DFT results

Within HSE06, S5Sn4 (space group I4/m) (+2.4% biaxial strain in the (110) plane, other dimensions held) is found to have a calculated band gap of 0.00 eV.
Within HSE12, CoFe2Si (space group I-4m2) is found to have a calculated band gap of 0.00 eV.